AuF2 (Cmce), Cu substituting for Au, 1 in 8
functional: r²SCAN+D3(BJ)
lattice constant a: 5.775 Å
lattice constant b: 6.066 Å
lattice constant c: 5.026 Å
mean distance from the doped site to its 4 nearest neighbours: 1.910 Å
change in volume per atom: -3.425 %

vanadium(IV) oxide (Cmcm, No. 63), (110) surface plane, 4.7 Å thick film
functional: HSE06
largest spin moment on one atom: 1.601 μB

Cu8Al, (100) film, about 8 Å thick ({110} on the underlying cubic axes)
functional: HSEsol
calculated band gap: 0.00 eV

intermetallic FeCoNi3 (Cm, No. 8)
functional: r²SCAN
mean distance from Fe to its 12 nearest neighbours: 2.489 Å
mean distance from Co to its 12 nearest neighbours: 2.483 Å